gaseous Mo(PMe3), name: (trimethylphosphine)molybdenum by ωB97M-V//ωB97X-D3(BJ) (remark: a ground state's spin is unsure) => ΔE for relaxation of the anion from the neutral geometry to a weakly bound fragment complex -0.25 eV